aqueous cleavage of the Si-Ge bond of Si(OH)2-Ge on an edge of a ten-atom cage cut from silicon and capped with H, as on a (100) face, with Si elsewhere (a cluster model of SiGe) by water, 3 further explicit waters, in pure water, associative path | ωB97M-V/SMD//B3LYP-D4 (remark: this method missed its lab check; ωB97M-V's barriers for Ge and SiGe are far above those from measured etch rates) | gas-phase electronic contribution to the activation free energy at 25 °C 3.4 kJ/mol | continuum solvation term of the activation Gibbs energy ΔG‡ at 25 °C -7.6 kJ/mol | ΔZPE‡ at 25 °C 7.7 kJ/mol | thermal enthalpy component of the free energy barrier at 25 °C 1.5 kJ/mol | −TΔ‡S (25 °C) 43.7 kJ/mol
an extra La atom in amorphous Zn2SiO4, charge +3, mean over cells | DFT-r2SCAN (remark: not checked against measurements; a learned potential made the glass; a lower path may be missing) | barrier for 10 Å migration out of its deepest site 3.61 eV
Ni3Si (Pm-3m), Cl trapped at a vacancy of Si, Cl next to 12 Ni, including the vacancy's formation, Cl taken from Cl2 gas, removed Si referred to the pure element | DFT-r2SCAN (remark: not checked against measurements) | E_sol (no ZPE) 4.54 eV | heat of solution with zero-point correction 4.55 eV
monoclinic HfO₂ (P2₁/c, monoclinic), Sn dopant on a Hf site complexed with a N dopant on an O site, charge 0, spin 1/2, on the O site with 3 Hf at a mean 2.08 Å, about C1 symmetry, nucleus: N with 1 Sn at 2.06 Å and 2 Hf at 2.16 to 2.19 Å, part of the defect and with the most spin | r2SCAN on HSE06 geometries (remark: this charge is never the stable one; in a test radical the isotropic part was over 25% off the all-electron value) | isotropic part of the nitrogen-14 hyperfine tensor 47.8 MHz | ¹⁴N dipolar HFCC A_dip (A∥ = A_iso + 2A_dip) 38.4 MHz
Si₃N₄(0001) (β phase, OH: 6.0 nm⁻², NH: 6.0 nm⁻²), Ta atom (bonded to 5 Cl, and to O of the surface) of intact adsorbed TaCl5, coverage 0.67 per nm² | PBEsol ΔSCF on r2SCAN+rVV10 geometries (remark: not checked against measurements; the surface is metastable, as it has a lower form; a bond of the surface opens; less sure, as electrons probably drifted into a level that the hole pulls down; less sure for a transition metal in a compound) | Ta 4f7/2 core-level shift with respect to Ta bound to 5 Cl atoms in gaseous TaCl₅ -1.59 eV
bare Ta(110), etch step SF6(g) → F (on 2 Ta) + 4 F (each on 3 Ta) + SF (on 4 Ta) (SF6 breaking its S-F bond), 1.23 nm² cell | r2SCAN+rVV10 | Bader charge of the reacting Ta at the TS 0.02 e | Bader charge of the reacting S at the TS 3.82 e | Bader charge of the reacting F at the TS -0.69 e
OH⁻-induced splitting of Ge(SiH₃)(OH)₂-SiH₃ (SiGe model cluster) at its Ge–Si bond under aqueous conditions, 2 further explicit waters, etchant at 1 mol/L, associative path | ωB97M-V/SMD//B3LYP-D4 (remark: this method missed its lab check) | G_rel of the product complex (25 °C, reference: infinitely separated reactants) -30.6 kJ/mol
gaseous BMe2(acac), name: (acetylacetonato)dimethylborane | G0W0@ωB97X-D3(BJ)//ωB97X-D3(BJ) | negative of the energy of occupied level 13 relative to vacuum, counted from the highest, degenerate levels grouped 15.5 eV | negative of the energy of occupied level 14 relative to vacuum, counted from the highest, degenerate levels grouped 16.0 eV | negative of the energy of occupied level 15 relative to vacuum, counted from the highest, degenerate levels grouped 17.1 eV | negative of the energy of occupied level 16 relative to vacuum, counted from the highest, degenerate levels grouped 17.6 eV | negative of the energy of occupied level 17 relative to vacuum, counted from the highest, degenerate levels grouped 19.3 eV | negative of the energy of occupied level 18 relative to vacuum, counted from the highest, degenerate levels grouped 20.0 eV
single Mo adatom at a type-A step edge (square microfacet) of Re(0001) | r2SCAN+rVV10 | distance to the closest Re atom at the foot of the step 2.51 Å | atoms-in-molecules (Bader) charge at the step foot 0.33 e | Hirshfeld local magnetic moment magnitude at the bottom of the step 0.00 μB
polar Pca2₁ Hf₀.₅Zr₀.₅O₂ containing Sr on 6.25% of cation sites together with compensating O-site vacancies on 3.12% of O sites, (001) film at -2% biaxial strain, one quasi-random Hf15Zr15Sr2O62 cell, uniform polarization reversal with the polar and spacer layers swapping roles | HSE06 on r2SCAN+rVV10 geometries (remark: not checked against measurements) | polarisation switching barrier 66.8 meV per formula unit
V_In defect in the vicinity of the interface between Al₂O₃ and the As-terminated (001) surface of In₀.₅Ga₀.₅As, 5.4 Å into the In0.5Ga0.5As from interface 2, the lower As-terminated (001) face of In0.5Ga0.5As against Al2O3, at a site bonded to 4 As | DFT-r2SCAN (remark: one site in one model; one charge is only metastable; the same calculation in HSE06 missed its lab check) | ε(0/-1) − E_VBM, In₀.₅Ga₀.₅As -0.07 eV | ε(-1/-2) − E_VBM, In₀.₅Ga₀.₅As 0.77 eV | ε(-1/-3) − E_VBM, In₀.₅Ga₀.₅As 0.65 eV | ε(-2/-3) − E_VBM, In₀.₅Ga₀.₅As 0.54 eV
amorphous In-Ga-Zn oxide (In:Ga:Zn = 1:1:4), H atom (neighbours Zn at 1.64 Å (which has 3 O), Zn at 1.73 Å (4 O); nearest O at 2.68 and 2.73 Å) at an O vacancy with one H 2.2 Å away (charge 0; as H on metal; the missing O was bonded to 4 Zn; the metals nearest to the vacant site are Zn at 1.5 Å, Zn at 2.3 Å, Zn at 2.9 Å, Zn at 3.1 Å and Zn at 3.2 Å) | HSE06 on r2SCAN geometries (remark: a learned potential made the glass; it may ionize in a larger cell; this form is never the stable one in HSE06) | site-projected s spin magnetisation (PAW sphere) 0.004 electrons
In-Zn-O in the amorphous phase (In:Zn at. ratio 1:3), H atom (neighbours Zn at 1.62 Å (which has 3 O), Zn at 1.75 Å (3 O); nearest O at 2.51 and 2.81 Å) at an O vacancy with one H 3.2 Å away (charge -1; as H on metal; the missing O was bonded to 4 Zn; the metals nearest to the vacant site are Zn at 1.5 Å, Zn at 1.6 Å, Zn at 2.0 Å, Zn at 2.7 Å and Zn at 3.2 Å) | HSE06 on r2SCAN geometries (remark: such values missed their lab check, which had only other elements; a learned potential made the glass; it may ionize in a larger cell; metals trap two of the electrons, and in HSE06 such forms are almost never as stable as charge +1) | ²H C_Q 0.052 MHz | quadrupole asymmetry parameter η 0.64
TaN(110) (Fm3̄m, cubic), 15.5 Å slab, relaxed in the 1×1 cell, a cut that shares one atomic plane's atoms between the two sides, with N outermost on one side and Ta on the other | DFT-r2SCAN (remark: in r2SCAN the structure is unstable, or nearly so, even before it's strained; may depend on the slab's thickness; r2SCAN probably overstates the clean faces' magnetism; the clean faces are a reconstruction, which may need heat to form; the slab may have begun to change phase, so it may depend on the thickness; the slab has begun to turn into another phase) | work function φ (on the side cut with N outermost) 6.64 eV | work function φ (on the side cut with Ta outermost) 3.67 eV
amorphous SiO₂ on an amorphous InGaZnO₄ substrate (structural model 2), Si atom (bonded to 1 F at 1.57 Å and 3 O at 1.61 to 1.64 Å; bonded to the added F; 5.8 Å into the amorphous SiO2 from the other interface) at an O vacancy with added 2 F (charge 0; 5.3 Å into the amorphous SiO2 from the interface) in a stack | HSE06 ΔSCF (remark: atoms' shifts narrowly missed their lab check; one small model of the interface; the frozen core made Si's shifts 12% too large in test molecules) | ΔEB(Si 2p) referenced to the average line position inside the a-SiO₂ layer without the defect 0.39 eV
silicon-rich a-SiN:H ([H] = 13 at.%, cell composition Si₅₂N₅₆H₁₆), reaction Si-H + H2 → Si-H + H2 of one molecule with one Si-H bond, at one 1.49 Å bond picked as typical, with the attacked Si bonded to 1 H, 1 N and 2 Si, and the leaving H to 1 Si | rev-vdW-DF2 on r2SCAN+rVV10 geometries (remark: barely checked against measurements; the glass is a bond-switching model; other bonds change too; probably about 0.2 eV too low, to judge by coupled cluster on molecules) | energy of the activated complex relative to the free gas and the bare glass 2.56 eV | activation barrier ΔE‡ referenced to the molecule's most stable precursor state at the bond 2.10 eV
Ga-Zn-O in the amorphous phase (Ga:Zn at. ratio 5:1), O atom (bonded to 2 Ga and 1 Zn at 1.87 to 1.99 Å) (the lower in coupling of 2 such), defect-free, quenched sample 7 | DFT-r2SCAN (remark: such values missed their lab check; a learned potential made the glass) | NQCC C_Q for ¹⁷O -3.98 MHz | quadrupole asymmetry parameter η 0.65
SiO2 on GaN(1-100), Ga dangling bond (backed by three N) (charge +1; 1.0 Å into the GaN from the interface; nearest its centre are Ga at 0.0 Å, N at 1.9 Å and N at 1.9 Å) in a stack | PBEsol on HSE06 geometries (remark: atoms' shifts narrowly missed their lab check; one small model of the interface) | initial-state contribution to the defect-induced O 1s binding-energy shift of an atom 3.5 Å from the defect's center 0.63 eV
amorphous indium gallium zinc oxide with an atomic ratio of In:Ga:Zn = 3:2:1, O atom (of a hydroxyl; neighbours Ga at 2.04 Å (which has 5 O), In at 2.22 Å (6 O), In at 2.41 Å (6 O); H at 0.972 Å; 0.97 Å from the defect) at interstitial H (charge +1; as a hydroxyl; nearest metals Ga at 2.5 Å, In at 2.6 Å, In at 2.8 Å, In at 3.1 Å and In at 3.3 Å), 1 eV broadening, energy scale calibrated to ZnO's measured peak | r2SCAN with half a core hole (remark: such values missed their lab check; a learned potential made the glass) | E_onset (O K-edge, σ = 0.25 Mb) 533.77 eV | intensity-weighted mean energy of the O K-edge absorption (528–548 eV) 539.93 eV | location of the 1st of 3 maxima in the O K-edge absorption cross-section 536.2 eV | O K-edge photoabsorption peak location (no. 2 of 3) 539.4 eV | energy of the 3rd of 3 peaks in the O K-edge XAS spectrum 541.5 eV
polar orthorhombic ZrO₂ with Ce substituting for 12.5% of the cations, clamped to the polar phase's (001) plane at +2% biaxial strain, in its own lowest orientation, one quasi-random Zr28Ce4O64 cell | DFT-PBEsol (remark: not checked against measurements) | shortest pseudocubic lattice parameter 5.038 Å | intermediate pseudocubic lattice constant 5.204 Å | longest pseudocubic lattice parameter 5.395 Å
In-Zn-O in the amorphous phase (In:Zn at. ratio 1:5), O atom (bonded to 1 In and 3 Zn; 3.15 Å from the defect) at interstitial H (charge -1; as a hydroxyl; nearest metals Zn at 2.3 Å, Zn at 2.5 Å, Zn at 2.5 Å, Zn at 2.5 Å and In at 2.8 Å) | DFT-r2SCAN (remark: such values missed their lab check; a learned potential made the glass; it may ionize in a larger cell; metals trap two of the electrons, and in HSE06 such forms are almost never as stable as charge +1; includes a lasting rearrangement of the glass) | NQCC C_Q for ¹⁷O 1.25 MHz | quadrupole asymmetry parameter η 0.79
bare GaN(10-10), surface Ga atom (bonded to 3 N, and to N of the adsorbate; level with the adsorbate-free surface's top heavy atom; Ga-N 1.92 to 1.96 Å, Ga-adsorbate N 1.96 Å) beside intact adsorbed Sn(NMe2)4, coverage 1.01 per nm² | r2SCAN ΔSCF on r2SCAN+rVV10 geometries (remark: its lab check passed, but had no case like this; its calibration, in a metal, may not carry over) | Ga 2p3/2 core ionization energy (relative to the vacuum level of the surface with no adsorbate, calibrated using one experimental peak) 1121.98 eV
Mo transport along the Σ5 (001) twist grain boundary in fcc Rh | DFT-PBEsol (remark: the same calculation in r2SCAN missed its lab check) | solute segregation energy from the preferred site in bulk rhodium (negative for binding) -0.17 eV
the gas-phase dissociative ionization e⁻ + SeH(NiPr2) → SeH + NiPr2⁺ (rearranged) + 2 e⁻ | CCSD(T)//ωB97X-D3(BJ) (remark: not checked against measurements) | thermochemical threshold Eth(0 K) 6.63 eV